We ran r2SCAN+rVV10 on Ba6PtNi in P-31c (remark: doubtful: it includes the strain energy of another functional's geometry) and found that its enthalpy of formation is -0.2 eV atom⁻¹.
When a 2D form of titanium(IV) telluride in R-3m (1 layer thick) is calculated with r2SCAN+D3(BJ), the mean distance to the closest neighbouring atom is 2.768 angstrom, the out-of-plane distance between the outermost atoms is 3.430 angstrom and the unit cell dimension a is 3.762 angstrom.
When the NbTi2C3(10-10) surface in P-3m1 (thickness t = 5.3 Å) is calculated with r2SCAN+SOC, the WF is 3.9 eV.
We ran TM on the neutral V_{Mg} defect in MgLa2YN in P4/mmm (30-site supercell) and found that its density of states N(E) averaged over approximately E_F ± 0.4 eV is 0.924 states/eV per atom.
We ran DFT (r2SCAN) on the MgAuCu2(100) surface in I4/mmm (thickness t = 5.8 Å) and found that its mean distance to the closest neighbouring atom is 2.628 angstrom, its slab thickness d between the centres of the outermost atoms is 4.088 angstrom and its separation of the closest pair of atoms is 2.550 angstrom.
We ran DFT (r2SCAN) on a slab model of the (100) surface of MgY2S3 (≈8-Å-thick layer, film plane {110} in the underlying cubic frame) and found that its WF is 2.9 eV.
We ran TM on Ge2HfTiO6 in R3m and found that its theoretical E_g is 2.4 eV.
When the Ca3Pd2Au(010) surface in Cmmm (thickness t = 7.4 Å) is calculated with DFT (r2SCAN), the E_surf is 0.8 J m⁻².
We ran DFT (PBEsol) on the Rh_{Co} defect (site 1 of 2) in MgCo6Zn6 in C2/m (1 out of 12) and found that its density of states N(E) averaged over approximately E_F ± 0.4 eV is 0.819 states/eV per atom, its spin polarization around the Fermi energy is -53.51 %, its total magnetic moment per cell is 14.49 Bohr magnetons and its largest atomic spin magnetic moment is 1.408 Bohr magnetons.
We ran hybrid DFT (HSE06) on the neutral V_{Ta} defect in Ti3TaC in C2/m (30-atom supercell, elemental reference states) (remark: doubtful: it includes the strain energy of another functional's geometry) and found that its formation energy E_f is 2.9 eV.
When the Au_{Ge} defect in chalcopyrite magnesium germanium diphosphide (1 out of 8) is calculated with hybrid DFT (HSE06), the theoretical largest E_g near the Fermi energy is 1.586 eV and the theoretical occupied-unoccupied gap is 0.000 eV. When undoped MgGeP2 (sphalerite, F-43m) is measured, the band gap is 2.0 eV.
When Ru2PtCuAl2 in Cmmm is calculated with DFT (r2SCAN), the volume per atom is 13 Å³/atom.
When the (11-20) surface of SrGa2Si2 in P-3m1 (6.3 Å film) is calculated with hybrid DFT (HSE06) (remark: doubtful: it includes the strain energy of another functional's geometry), the E_surf is 0.7 J m⁻².
When the (10-10) surface of TiPdIn in P-62m (17.6 Å film) is calculated with DFT (PBEsol), the WF is 4.5 eV.
When the (11-20) surface of BaGa in P63/mmc (8.4 Å film) is calculated with DFT (r2SCAN), the mean distance to the closest neighbouring atom is 2.976 angstrom, the slab thickness d between the centres of the outermost atoms is 5.651 angstrom and the separation of the closest pair of atoms is 2.559 angstrom.
We ran DFT (r2SCAN) on the S_{Se} defect in c-sodium tetraselenophosphate (1 out of 16) and found that its ΔE_sub is -0.3 eV.
When the InSn(11-20) surface in P-6m2 (thickness t = 14.6 Å) is calculated with rVV10 (remark: doubtful: the cells may differ in a second way, such as a distortion that only some of them made, so their differences needn't come from the stated change), the WF is 4.2 eV.
We ran DFT (PBEsol) on V2NbGa2 in P4/mbm and found that its enthalpy of formation is -0.2 eV atom⁻¹.
We ran DFT-LDA on Ga2Al3As3Sb2 in I-4m2 and found that its direction-averaged hole mass m_h (harmonic mean) is 0.131 m_e.
We ran DFT (r2SCAN) on MnCo5Ga4 in P4/mmm (remark: doubtful) and found that its density of states N(E) averaged over approximately E_F ± 0.2 eV is 0.356 states/eV per atom, its spin polarization around the Fermi energy is 12.72 % and its largest atomic spin magnetic moment is 3.357 Bohr magnetons.
We ran hybrid DFT (HSE06) on the neutral V_{Ga} defect (site 5 of 6) in Ga6P5Sb in P3m1 (48-site supercell) and found that its theoretical largest E_g near the Fermi energy is 0.428 eV and its theoretical occupied-unoccupied gap is 0.000 eV.
We ran WC on the (110) surface of MgHN in Ama2 (8.8 Å film) and found that its E_vac − E_CBM is 2.4 eV.
When the Sr_{V} defect in ilmenite-type CuVO3 in R-3 (1 out of 8) is calculated with DFT (PBEsol), the total magnetic moment per cell is 3 Bohr magnetons and the largest atomic spin magnetic moment is 0.323 Bohr magnetons.
When the Ni3Fe(110) surface in P4/mmm (thickness t = 3.5 Å) is calculated with DFT (r2SCAN), the WF is 4.8 eV.